First-principles data

Within r²SCAN+rVV10, a Br atom (bonded to 2 Zn of the surface) of reacted HBr (split into Br (on Zn) and H (on O)) on pristine surface of amorphous InGaZnO4 (coverage 0.86 × 10¹⁴ cm⁻²) (remark: one small patch, and a learned potential made the glass; other products may be lower) is found to have a shortest bond length Br-Zn (to the surface) of 2.44 Å, a longest bond length Br-Zn (to the surface) of 2.53 Å and a height above the adsorbate-free surface's top heavy atom of 0.5 Å.